DFT results

| Crystal | Symmetry | Case | Theory | Remark | Substitution energy E_sub [eV] |
|---|---|---|---|---|---|
| beta-tin nitride | - | point defect O_N (site 2 of 2), 1 in every 16 substituted | SevenNet-0 (machine-learned potential) | - | -2.77 |
| MoW₂NbSe₈ | Pmm2 | point defect Cl_Se (next to 2 Mo and 1 W), 1 in every 16 substituted | DFT (PBE) | doubtful: it includes the strain energy of another functional's geometry | 0.52 |
| Hf3Zr2Se10 | P-3m1 | P substituting for Se (site 1 of 5), 1 in 30 | PBE+D3(BJ) | - | 1.80 |
| GaInSeTe | R3m | point defect As_Se, at a (0001) biaxial strain of -2.4% (ordered structure's axes), site fraction 1/7 | PBE+D3(BJ) | - | 1.36 |
| rutile germanium dioxide | P4₂/mnm | point defect Bi_Ge, 1 in every 8 substituted | DFT (PBE) | doubtful: it includes the strain energy of another functional's geometry | 3.65 |
| ZnCd₃SeTe₃ | R3m | point defect Ga_Cd (site 3 of 3), 1 in every 12 substituted | DFT (PBEsol) | doubtful: it includes the strain energy of another functional's geometry | 0.64 |
| Ti3InN4 | Pm-3m | C substituting for N (next to 6 Ti), 1 in 16 | DFT (PBE) | doubtful: it includes the strain energy of another functional's geometry | 1.13 |
| Sb₂Se₂Te | R3̄m | point defect P_Te, 1 in every 7 substituted | PET-OMat-S+D3(BJ) (machine-learned potential) | - | 0.87 |
| HfSnS4 | P-3m1 | In substituting for Sn, 1 in 4 | r2SCAN+D3(BJ) | - | 0.72 |
| Sn₂GeSSe₅ | - | point defect Bi_Sn (next to 2 S and 4 Se) in a sheet, 1 in every 6 substituted | PET-OMat-S+D3(BJ) (machine-learned potential) | - | 0.95 |
| ordered Ge₀.₁Si₀.₉ | Cm | point defect P_Si (site 3 of 9), 1 in every 27 substituted | SevenNet-0 (machine-learned potential) | - | -0.04 |
| marcasite-type iron diselenide | Pnnm | point defect I_Se, 1 in every 16 substituted | DFT (PBE) | doubtful: it includes the strain energy of another functional's geometry | 1.20 |